{"formula": "rhombohedral In5N4P", "sg": "R3m", "case": "at p = 10 GPa", "xc": "WC", "density of states within about 0.2 eV of the Fermi level [states/eV per atom]": 0.060}
{"formula": "KTaF6", "sg": "Fm-3m", "xc": "SCAN", "remark": "doubtful: it includes the strain energy of another functional's geometry", "formation energy [eV/atom]": -3.44}
{"formula": "tetragonal CeFeGe3", "sg": "I4mm", "case": "uniaxially strained by -2% along [001]", "xc": "r2SCAN meta-GGA", "remark": "without LO-TO splitting", "highest zone-center phonon frequency [cm-1]": 332}
{"formula": "Al2Tl2SSe3", "sg": "P3m1", "case": "-3% biaxial strain in the (0001) plane", "xc": "WC", "energy relative to the unstrained cell [meV/atom]": 16.05, "mean in-plane stress, positive in tension [GPa]": -3.938}